a-InGaZnO₄ (low density, 5.53 g/cc), Ga atom (bonded to 4 O; 3.90 Å from the defect) at an O vacancy holding one H (charge -1; as H on metal; the missing O was bonded to 1 In, 1 Ga and 1 Zn; nearest metals Zn at 1.8 Å, In at 2.4 Å, Ga at 2.8 Å, In at 2.9 Å and Zn at 3.0 Å) by HSE06 on r²SCAN geometries (remark: such values missed their lab check; a learned potential made the glass; metals trap two of the electrons, and in HSE06 such forms are almost never as stable as charge +1; includes a lasting rearrangement of the glass) => quadrupole interaction constant C_Q of the ⁷¹Ga nucleus -21.1 MHz